HSE06 + Boltzmann transport with a constant mean free path predicts that Zr3O [R-3c] (r2SCAN structure) (remark: the same calculation in r2SCAN missed its lab check; a component's sign depends on the scattering that is assumed; so anisotropic that a polycrystal's value can lie far from the mean) has an ordinary Hall coefficient R0 at 295 K in a weak field parallel to a (negative for electron-like carriers) of -7.05 ×10⁻¹⁰ m³/C, an ordinary Hall coefficient R0 in the low-field limit (T = 295 K, H ∥ c, negative for electrons) of -14.7 ×10⁻¹⁰ m³/C and a direction-averaged ordinary low-field Hall coefficient RH at 295 K (negative for electrons) of -9.59 ×10⁻¹⁰ m³/C.

HSE06 + Boltzmann transport with a constant relaxation time gives SrPdTl₂ [Cmcm] (at the r2SCAN equilibrium geometry, lattice constants ordered a < c < b) (remark: the same calculation in r2SCAN missed its lab check on Hall coefficients for a constant mean free path; a component's sign depends on the scattering that is assumed) an ordinary Hall coefficient R0 at 295 K in a weak field parallel to a (negative for electron-like carriers) of -1.84 ×10⁻¹⁰ m³/C, an ordinary low-field Hall coefficient RH for B ∥ b at 295 K (negative for electrons) of 1.08 ×10⁻¹⁰ m³/C, an ordinary Hall coefficient R0 in the low-field limit (T = 295 K, H ∥ c, negative for electrons) of 0.393 ×10⁻¹⁰ m³/C and a direction-averaged ordinary low-field Hall coefficient RH at 295 K (negative for electrons) of -0.120 ×10⁻¹⁰ m³/C.

PBEsol + Boltzmann transport with a constant mean free path gives CsK₂ [P6₃/mmc] (relaxed using the r2SCAN functional) (remark: the same calculation in r2SCAN missed its lab check) an ordinary Hall coefficient R0 at 295 K in a weak field parallel to a (negative for electron-like carriers) of -7.02 ×10⁻¹⁰ m³/C, an ordinary Hall coefficient R0 in the low-field limit (T = 295 K, H ∥ c, negative for electrons) of 0.313 ×10⁻¹⁰ m³/C and a direction-averaged ordinary low-field Hall coefficient RH at 295 K (negative for electrons) of -4.58 ×10⁻¹⁰ m³/C.

LAK + Boltzmann transport with a constant relaxation time gives Pd₂Al [Pnma] (r2SCAN-relaxed structure, b < a < c) (remark: the same calculation in r2SCAN missed its lab check on Hall coefficients for a constant mean free path; the mean Hall coefficient's sign depends on the scattering that is assumed) an ordinary Hall coefficient R0 at 295 K in a weak field parallel to a (negative for electron-like carriers) of 1.78 ×10⁻¹⁰ m³/C, an ordinary low-field Hall coefficient RH for B ∥ b at 295 K (negative for electrons) of -0.510 ×10⁻¹⁰ m³/C, an ordinary Hall coefficient R0 in the low-field limit (T = 295 K, H ∥ c, negative for electrons) of 1.81 ×10⁻¹⁰ m³/C and a direction-averaged ordinary low-field Hall coefficient RH at 295 K (negative for electrons) of 1.02 ×10⁻¹⁰ m³/C.

r²SCAN + Boltzmann transport with a constant relaxation time gives Y₃Ge₄ [Cmcm] (relaxed using the r2SCAN functional, a the shortest axis and c the longest) (remark: this method missed its lab check on Hall coefficients for a constant mean free path) an ordinary Hall coefficient R0 at 295 K in a weak field parallel to a (negative for electron-like carriers) of 7.26 ×10⁻¹⁰ m³/C, an ordinary low-field Hall coefficient RH for B ∥ b at 295 K (negative for electrons) of 11.6 ×10⁻¹⁰ m³/C, an ordinary Hall coefficient R0 in the low-field limit (T = 295 K, H ∥ c, negative for electrons) of 10.3 ×10⁻¹⁰ m³/C and a direction-averaged ordinary low-field Hall coefficient RH at 295 K (negative for electrons) of 9.75 ×10⁻¹⁰ m³/C.

r²SCAN + SOC + Boltzmann transport with a constant mean free path gives LaRhAs [I4₁md] (relaxed using the r2SCAN functional) (remark: the same calculation in r2SCAN missed its lab check; a component's sign depends on the scattering that is assumed) an ordinary Hall coefficient R0 at 295 K in a weak field parallel to a (negative for electron-like carriers) of 4.41 ×10⁻¹⁰ m³/C, an ordinary Hall coefficient R0 in the low-field limit (T = 295 K, H ∥ c, negative for electrons) of 0.305 ×10⁻¹⁰ m³/C and a direction-averaged ordinary low-field Hall coefficient RH at 295 K (negative for electrons) of 3.04 ×10⁻¹⁰ m³/C.

PBEsol + Boltzmann transport with a constant mean free path gives AuGa [Pnma] (r2SCAN-relaxed structure, b < a < c) (remark: the same calculation in r2SCAN missed its lab check; so anisotropic that a polycrystal's value can lie far from the mean) an ordinary Hall coefficient R0 at 295 K in a weak field parallel to a (negative for electron-like carriers) of 0.665 ×10⁻¹⁰ m³/C, an ordinary low-field Hall coefficient RH for B ∥ b at 295 K (negative for electrons) of -0.585 ×10⁻¹⁰ m³/C, an ordinary Hall coefficient R0 in the low-field limit (T = 295 K, H ∥ c, negative for electrons) of -0.321 ×10⁻¹⁰ m³/C and a direction-averaged ordinary low-field Hall coefficient RH at 295 K (negative for electrons) of -0.081 ×10⁻¹⁰ m³/C.

r²SCAN + SOC + Boltzmann transport with a constant mean free path predicts that LaMgAg [P-62m] (relaxed using the r2SCAN functional) (remark: the same calculation in r2SCAN missed its lab check) has an ordinary Hall coefficient R0 at 295 K in a weak field parallel to a (negative for electron-like carriers) of 0.190 ×10⁻¹⁰ m³/C, an ordinary Hall coefficient R0 in the low-field limit (T = 295 K, H ∥ c, negative for electrons) of 5.42 ×10⁻¹⁰ m³/C and a direction-averaged ordinary low-field Hall coefficient RH at 295 K (negative for electrons) of 1.93 ×10⁻¹⁰ m³/C.

HSE06 + Boltzmann transport with a constant mean free path gives CaCu2P2 [I4/mmm] (r2SCAN structure) (remark: the same calculation in r2SCAN missed its lab check; the mean Hall coefficient's sign depends on the scattering that is assumed) an ordinary Hall coefficient R0 at 295 K in a weak field parallel to a (negative for electron-like carriers) of 3.15 ×10⁻¹⁰ m³/C, an ordinary Hall coefficient R0 in the low-field limit (T = 295 K, H ∥ c, negative for electrons) of -21.2 ×10⁻¹⁰ m³/C and a direction-averaged ordinary low-field Hall coefficient RH at 295 K (negative for electrons) of -4.96 ×10⁻¹⁰ m³/C.

RPBE + Boltzmann transport with electron-phonon scattering gives LaCu₂ [P6/mmm] (remark: the same calculation in r2SCAN missed its lab check on Hall coefficients for a constant mean free path) an ordinary Hall coefficient R0 at 295 K in a weak field parallel to a (negative for electron-like carriers) of -0.437 ×10⁻¹⁰ m³/C, an ordinary Hall coefficient R0 in the low-field limit (T = 295 K, H ∥ c, negative for electrons) of -0.910 ×10⁻¹⁰ m³/C, a direction-averaged ordinary low-field Hall coefficient RH at 295 K (negative for electrons) of -0.595 ×10⁻¹⁰ m³/C and a phonon-limited μH at 295 K (from directional averages) of 3.1 cm² V⁻¹ s⁻¹.

r²SCAN + SOC + Boltzmann transport with a constant relaxation time gives Pd₇Ga₃ [C2/m] (structure optimized with r2SCAN, axes chosen so that a > c > b) (remark: the same calculation in r2SCAN missed its lab check on Hall coefficients for a constant mean free path; so anisotropic that a polycrystal's value can lie far from the mean) a direction-averaged ordinary low-field Hall coefficient RH at 295 K (negative for electrons) of 0.961 ×10⁻¹⁰ m³/C.

PBEsol + Boltzmann transport with a constant mean free path predicts that Li₂Ga [Cmcm] (r²SCAN geometry, c < a < b setting) (remark: the same calculation in r2SCAN missed its lab check; a component's sign depends on the scattering that is assumed) has an ordinary Hall coefficient R0 at 295 K in a weak field parallel to a (negative for electron-like carriers) of 3.14 ×10⁻¹⁰ m³/C, an ordinary low-field Hall coefficient RH for B ∥ b at 295 K (negative for electrons) of 1.78 ×10⁻¹⁰ m³/C, an ordinary Hall coefficient R0 in the low-field limit (T = 295 K, H ∥ c, negative for electrons) of -0.435 ×10⁻¹⁰ m³/C and a direction-averaged ordinary low-field Hall coefficient RH at 295 K (negative for electrons) of 1.50 ×10⁻¹⁰ m³/C.

r²SCAN + Boltzmann transport with a constant mean free path predicts that SrNi₃Ge₂ [P6₃/mmc] (relaxed using the r2SCAN functional) (remark: this method missed its lab check; so anisotropic that a polycrystal's value can lie far from the mean) has an ordinary Hall coefficient R0 at 295 K in a weak field parallel to a (negative for electron-like carriers) of 5.88 ×10⁻¹⁰ m³/C, an ordinary Hall coefficient R0 in the low-field limit (T = 295 K, H ∥ c, negative for electrons) of 0.318 ×10⁻¹⁰ m³/C and a direction-averaged ordinary low-field Hall coefficient RH at 295 K (negative for electrons) of 4.02 ×10⁻¹⁰ m³/C.

HSE06 + Boltzmann transport with a constant mean free path predicts that Mo₂RuB₂ [Pnnm] (r²SCAN geometry, c < a < b setting) (remark: the same calculation in r2SCAN missed its lab check; the mean Hall coefficient's sign depends on the scattering that is assumed; so anisotropic that a polycrystal's value can lie far from the mean) has an ordinary Hall coefficient R0 at 295 K in a weak field parallel to a (negative for electron-like carriers) of -2.08 ×10⁻¹⁰ m³/C, an ordinary low-field Hall coefficient RH for B ∥ b at 295 K (negative for electrons) of -0.217 ×10⁻¹⁰ m³/C, an ordinary Hall coefficient R0 in the low-field limit (T = 295 K, H ∥ c, negative for electrons) of 0.304 ×10⁻¹⁰ m³/C and a direction-averaged ordinary low-field Hall coefficient RH at 295 K (negative for electrons) of -0.665 ×10⁻¹⁰ m³/C.

PBEsol + Boltzmann transport with a constant mean free path gives ZrIrSi [Pnma] (r2SCAN structure, axes b < a < c) (remark: the same calculation in r2SCAN missed its lab check; the mean Hall coefficient's sign depends on the scattering that is assumed) an ordinary Hall coefficient R0 at 295 K in a weak field parallel to a (negative for electron-like carriers) of -0.710 ×10⁻¹⁰ m³/C, an ordinary low-field Hall coefficient RH for B ∥ b at 295 K (negative for electrons) of 1.74 ×10⁻¹⁰ m³/C, an ordinary Hall coefficient R0 in the low-field limit (T = 295 K, H ∥ c, negative for electrons) of -0.843 ×10⁻¹⁰ m³/C and a direction-averaged ordinary low-field Hall coefficient RH at 295 K (negative for electrons) of 0.063 ×10⁻¹⁰ m³/C.

PBEsol + Boltzmann transport with a constant relaxation time predicts that Ca₃Cu₂Al₇ [R-3m] (relaxed using the r2SCAN functional) (remark: the same calculation in r2SCAN missed its lab check on Hall coefficients for a constant mean free path) has an ordinary Hall coefficient R0 at 295 K in a weak field parallel to a (negative for electron-like carriers) of 0.444 ×10⁻¹⁰ m³/C, an ordinary Hall coefficient R0 in the low-field limit (T = 295 K, H ∥ c, negative for electrons) of 1.85 ×10⁻¹⁰ m³/C and a direction-averaged ordinary low-field Hall coefficient RH at 295 K (negative for electrons) of 0.912 ×10⁻¹⁰ m³/C.